monoclinic Sc₆SiP₂Te₃ in C2/m by r2SCAN => D(EF) 0.38 per eV per atom
ScAg2Au8 in C2/m by r2SCAN => Ag–Au nearest-neighbor distance 2.89 Å, closest Au–Au contact distance 2.89 Å, Sc–Au nearest-neighbor distance 2.89 Å
monoclinic Ti₂NbCu₂Zn₂ in C2/m by r2SCAN => formation energy from the elements -0.11 eV atom⁻¹
Na7PaS6 in R3 by r²SCAN shifted to the HSE06 gap => lowest photon energy with direct absorption coefficient α_dir ≥ 1 μm⁻¹ 3.61 eV, calculated absorption onset relative to the band gap 0.26 eV, lowest photon energy with direct absorption coefficient α_dir ≥ 10 μm⁻¹ 3.66 eV, absorption coefficient at 589 nm from direct transitions 0.00 per μm, ideal solar cell efficiency for a 0.5 μm thick absorber with direct absorption only 1.1 %
cubic Ho₃Ni₆Si₂ in Im3̄m by r2SCAN => bulk modulus B 133 GPa
tetragonal CaPtAuAl₂ in P4/nmm by r2SCAN => Pt–Al nearest-neighbor distance 2.44 Å, Au–Al nearest-neighbor distance 2.58 Å, Ca–Al nearest-neighbor distance 3.31 Å
YAg3Ni4O12 in Im-3 by r²SCAN+U => Ag 4d orbital occupancy per atom 9.1, occupied Ag 4d band centre relative to EF -4.25 eV, Y 4d orbital occupancy per atom 1.1, occupied Y 4d band centre relative to EF -3.38 eV, Ni 3d orbital occupancy per atom 8.0, occupied Ni 3d band centre relative to EF -3.72 eV
triclinic Ag₄MgMo₂Te₈O₂₄ in P1 by r²SCAN+U => Ag 4d orbital occupancy per atom 9.9, occupied Ag 4d band center relative to the valence band maximum -2.08 eV, Mo 4d orbital occupancy per atom 3.5, occupied Mo 4d band center relative to the valence band maximum -4.57 eV, Te 5s orbital occupancy per atom 1.4, occupied Te 5s band center relative to the valence band maximum -8.98 eV
MgRhBi in F-43m by r2SCAN => average volume per atom 21.4 Å^3/atom
tetragonal ScNiIr₂ in P4/mmm by r2SCAN => average Bader volume per Sc atom 8.8 Å^3, average Bader volume per Ni atom 11.6 Å^3, average Bader volume per Ir atom 18.2 Å^3
cubic Fe₇Zn in Fm3̄m by r2SCAN => N_3d(EF) of Fe in states/(eV·Fe atom) 0.49, N_3d(EF) of Zn in states/(eV·Zn atom) 0.009
cubic Y₂Pd₆Si in Fm3̄m by r2SCAN => unscreened Drude plasma frequency ħω_p 2.74 eV, energy of the lowest-lying plasmon 10.77 eV, solar absorptance of an opaque sample 43 %, VLT (10 nm film) 26 %, absorptive part ε2 of the interband dielectric function averaged from 800 to 2500 nm 46
Ag7PbF12 in Cm by r2SCAN => average Bader volume per Ag atom 17.9 Å^3, average Bader volume per Pb atom 21.2 Å^3, average Bader volume per F atom 13.3 Å^3
monoclinic In(NH₃)₂F₃ in C2/m by r²SCAN+rVV10 => In 5s orbital occupancy per atom 0.5, occupied In 5s band center relative to the valence band maximum -4.57 eV, In 5p orbital occupancy per atom 0.6, occupied In 5p band center relative to the valence band maximum -2.70 eV, N 2p orbital occupancy per atom 4.3, occupied N 2p band center relative to the valence band maximum -4.09 eV
orthorhombic Sr₆Ag₅In in Immm by r2SCAN => formation energy from the elements -0.28 eV atom⁻¹
Mn(BF4)2 in C2/m by r²SCAN+U+rVV10 => μ_0M_s 0.48 T